K2S (space group Fm-3m)
functional: GW (G0W0 from PBEsol)
calculated band-gap energy: 3.90 eV

ErNbO4 (space group I-4m2, #119)
functional: SevenNet-l3i5 (machine-learned potential)
remark: without LO-TO splitting
highest optical phonon frequency at Γ: 661 cm-1